## tetragonal CrMoO₄ (chromium molybdenum oxide) (space group I4₁md)
r²SCAN+U results
calculated energy gap: 0.95 eV

## tetragonal CsAuI₂Cl (space group I4/mmm)
hybrid DFT (HSE06) results
calculated energy gap: 1.00 eV

## Lu3ScO6 (space group R-3)
hybrid DFT (HSE06) results
calculated energy gap: 5.92 eV

## rhombohedral In₆IrO₁₂ (indium iridium oxide) (space group R-3)
DFT (r2SCAN) results
calculated energy gap: 0.86 eV